| crystal | system | method | remark | standard Gibbs energy difference (products − reactants) at 25 °C [kJ/mol] |
|---|---|---|---|---|
| the aqueous conversion of [Mn(C6H4N3)(H2O)5]⁺ (octahedral, sextet, ligand bound by 1 ring N) to [Mn(C6H4N3)(H2O)4]⁺ (trigonal bipyramidal, sextet, ligand bound by 1 ring N) | balanced by liquid water; ligand, in any protonation state: benzotriazole | r2SCAN-D4/SMD//B3LYP-D4 with no outer waters | not checked against measurements; a structure keeps a stray imaginary mode | 14.7 |
| aqueous conversion of [La(C2H6O7P2)(H2O)6]⁺ (square antiprismatic, singlet, ligand bound by 2 phosphoryl O, protonated at alcohol O and phosphoryl O ×2) to [La(C2H6O7P2)(H2O)6]⁺ (dodecahedral, singlet, ligand bound by 2 phosphoryl O, protonated at alcohol O and phosphoryl O ×2) | ligand, in any protonation state: 1-hydroxyethane-1,1-diphosphonate | r2SCAN-D4/SMD//B3LYP-D4 with no outer waters | not checked against measurements | -0.7 |
| aqueous conversion of [Hf(HO2)(OH)(H2O)5]²⁺ (distorted dodecahedral, singlet, ligand bound by 1 O and 1 OH, protonated at coordinated O) to [Hf(HO2)(OH)(H2O)4]²⁺ (pentagonal bipyramidal, singlet, ligand bound by 1 O and 1 OH, protonated at coordinated O) | balanced by liquid water; ligand, in any protonation state: peroxide | ωB97M-V/SMD//B3LYP-D4 with no outer waters | not checked against measurements | 3.4 |
| aqueous conversion of [Ni(C8H4O4)(H2O)5] (octahedral, triplet, ligand bound by 1 carboxyl O) to [Ni(C8H4O4)(H2O)4] (octahedral, triplet, ligand bound by 2 carboxyl O) | balanced by liquid water; ligand, in any protonation state: phthalate | r2SCAN-D4/SMD//B3LYP-D4 with no outer waters | not checked against measurements | 8.1 |
| aqueous conversion of [Bi(C2H3N3)(H2O)7]³⁺ (square antiprismatic, singlet, ligand bound by 1 ring N, protonated at ring N) to [Bi(C2H3N3)(H2O)8]³⁺ (capped square antiprismatic, singlet, ligand bound by 1 ring N, protonated at ring N) | balanced by liquid water; ligand, in any protonation state: 1,2,4-triazole | LC-ωPBE-D3(BJ)/SMD//B3LYP-D4 with no outer waters | not checked against measurements | 20.4 |
| aqueous conversion of [Zr(HPO4)(H2PO4)(OH)(H2O)4] (pentagonal bipyramidal, singlet, ligand bound by 2 phosphoryl O, protonated at phosphoryl O ×3) to [Zr(HPO4)(H2PO4)(OH)(H2O)3] (pentagonal bipyramidal, singlet, ligand bound by 3 phosphoryl O, protonated at phosphoryl O ×3) | balanced by liquid water; ligand, in any protonation state: phosphate | LC-ωPBE-D3(BJ)/SMD//B3LYP-D4 with no outer waters | not checked against measurements | -18.4 |
| aqueous conversion of [CrOF4(H2O)] (distorted octahedral, singlet) to [CrOF4] (square pyramidal, singlet) | balanced with H2O(l) | PBE0-D3(BJ)/SMD//B3LYP-D4 with no outer waters | not checked against measurements | 0.6 |
| the aqueous conversion of [VO2Cl(H2O)3] (distorted octahedral, singlet) to [VOCl(OH)2] (tetrahedral, singlet) | balanced by liquid water | PBE0-D3(BJ)/SMD//B3LYP-D4 with no outer waters | not checked against measurements | -34.4 |
| aqueous conversion of [Co(C4H4O5)(H2O)3] (octahedral, quartet, ligand bound by 1 alcohol OH and 2 carboxyl O, protonated at coordinated alcohol O) to [Co(C4H4O5)(H2O)4] (octahedral, quartet, ligand bound by 2 carboxyl O, protonated at alcohol O) | balanced by liquid water; ligand, in any protonation state: L-malate | PBE0-D3(BJ)/SMD//B3LYP-D4 with no outer waters | not checked against measurements | 21.1 |
| aqueous conversion of [Co(OH)4(H2O)2]⁻ (octahedral, singlet) to [Co(OH)4(H2O)]⁻ (trigonal bipyramidal, quintet) | balanced with H2O(l) | ωB97M-V/SMD//B3LYP-D4 with 12 explicit outer waters and a learned potential's vibrations | not checked against measurements; unsure by about 10 kJ/mol | 19.0 |
| aqueous conversion of [Ga(H2P2O7)(H2O)4]⁺ (octahedral, singlet, ligand bound by 2 phosphoryl O, protonated at phosphoryl O ×2) to [Ga(H2P2O7)(H2O)5]⁺ (octahedral, singlet, ligand bound by 1 phosphoryl O, protonated at phosphoryl O ×2) | balanced by liquid water; ligand, in any protonation state: pyrophosphate | PBE0-D3(BJ)/SMD//B3LYP-D4 with no outer waters | not checked against measurements | 8.7 |
| aqueous conversion of [Hg(H2O)6]²⁺ (octahedral, singlet) to [Hg(H2O)7]²⁺ (capped octahedral, singlet) | balanced with H2O(l) | ωB97M-V/SMD//B3LYP-D4 with no outer waters | not checked against measurements | 3.3 |
| aqueous conversion of [Ni(C4H3O6)(H2O)3]⁻ (octahedral, triplet, ligand bound by 1 alcohol O and 2 carboxyl O, protonated at alcohol O) to [Ni(C4H4O6)(OH)(H2O)2]⁻ (octahedral, triplet, ligand bound by 1 alcohol OH and 2 carboxyl O, protonated at alcohol O and coordinated alcohol O) | balanced by liquid water; ligand, in any protonation state: L-tartrate | r2SCAN-D4/SMD//B3LYP-D4 with no outer waters | not checked against measurements | 10.3 |
| the aqueous conversion of C6H9NO6 (singlet, protonated at amine N and carboxyl O ×2) to C6H9NO6 (singlet, closed by a hydrogen bond from an acidic OH to another of its oxygens, protonated at carboxyl O ×3) | ligand, in any protonation state: nitrilotriacetate | LC-ωPBE-D3(BJ)/SMD//B3LYP-D4 with no outer waters | not checked against measurements | -1.5 |
| aqueous conversion of [VO(OH)3(H2O)]⁻ (distorted trigonal bipyramidal, doublet) to [VO(OH)3]⁻ (tetrahedral, doublet) | balanced with H2O(l) | r2SCAN-D4/SMD//B3LYP-D4 with no outer waters | not checked against measurements | 10.6 |
| aqueous conversion of [CuF(OH)(H2O)3] (square pyramidal, doublet) to [CuF(OH)(H2O)2] (square planar, doublet) | balanced with H2O(l) | r2SCAN-D4/SMD//B3LYP-D4 with no outer waters | not checked against measurements | 0.2 |
| the aqueous conversion of [Co(SO4)(H2O)5]⁺ (octahedral, singlet, ligand bound by 1 sulfuryl O) to [Co(SO4)(H2O)4]⁺ (octahedral, singlet, ligand bound by 2 sulfuryl O) | balanced by liquid water; ligand, in any protonation state: sulfate | LC-ωPBE-D3(BJ)/SMD//B3LYP-D4 with no outer waters | not checked against measurements | -3.2 |
| aqueous conversion of [Ni(C4H13N3)(H2O)3]²⁺ (octahedral, triplet, ligand bound by 3 amine N) to [Ni(C4H13N3)(H2O)2]²⁺ (square pyramidal, triplet, ligand bound by 3 amine N) | balanced by liquid water; ligand, in any protonation state: diethylenetriamine | PBE0-D3(BJ)/SMD//B3LYP-D4 with no outer waters | not checked against measurements | 10.4 |
| aqueous conversion of [Ni(C2O4)(OH)(H2O)3]⁻ (octahedral, triplet, ligand bound by 2 carboxyl O) to [Ni(C2O4)(OH)(H2O)4]⁻ (octahedral, triplet, ligand bound by 1 carboxyl O) | balanced by liquid water; ligand, in any protonation state: oxalate | LC-ωPBE-D3(BJ)/SMD//B3LYP-D4 with no outer waters | not checked against measurements | 43.0 |
| aqueous conversion of [Cu(C4H5NO4)(H2O)]⁻ (T-shaped, singlet, ligand bound by 1 amine N and 1 carboxyl O) to [Cu(C4H6NO4)(OH)]⁻ (linear, singlet, ligand bound by 1 amine N, protonated at carboxyl O) | balanced by liquid water; ligand, in any protonation state: L-aspartate | LC-ωPBE-D3(BJ)/SMD//B3LYP-D4 with no outer waters | not checked against measurements | 5.9 |
| aqueous conversion of [In(C6H15NO3)(H2O)3]³⁺ (capped octahedral, singlet, ligand bound by 3 alcohol OH and 1 amine N, protonated at coordinated alcohol O ×3) to [In(C6H15NO3)(H2O)5]³⁺ (octahedral, singlet, ligand bound by 1 alcohol O, protonated at alcohol O ×2 and amine N) | balanced by liquid water; ligand, in any protonation state: triethanolamine | r2SCAN-D4/SMD//B3LYP-D4 with no outer waters | not checked against measurements | 12.3 |
| aqueous conversion of [Hf(C2H5NO2)(OH)2(H2O)3]²⁺ (pentagonal bipyramidal, singlet, ligand bound by 2 carboxyl O, protonated at amine N) to [Hf(C2H5NO2)(OH)2(H2O)4]²⁺ (capped octahedral, singlet, ligand bound by 1 carboxyl O, protonated at amine N) | balanced by liquid water; ligand, in any protonation state: glycinate | ωB97M-V/SMD//B3LYP-D4 with 12 explicit outer waters and a learned potential's vibrations | not checked against measurements; unsure by about 10 kJ/mol | 16.0 |
| the aqueous conversion of [La(H3SiO4)(H2O)7]²⁺ (square antiprismatic, singlet, ligand bound by 1 O, protonated at O ×3) to [La(H3SiO4)(H2O)8]²⁺ (capped square antiprismatic, singlet, ligand bound by 1 O, protonated at O ×3) | balanced by liquid water; ligand, in any protonation state: silicate | PBE0-D3(BJ)/SMD//B3LYP-D4 with no outer waters | not checked against measurements | 11.5 |
| the aqueous conversion of [TeF(OH)3(H2O)] (distorted square pyramidal, singlet) to [TeF(OH)3] (seesaw, singlet) | balanced by liquid water | PBE0-D3(BJ)/SMD//B3LYP-D4 with no outer waters | not checked against measurements | -12.3 |